According to r2SCAN, orthorhombic VZr2NbO8 (Cmm2, orthorhombic) has a volume per atom of 12.0 Å³/atom.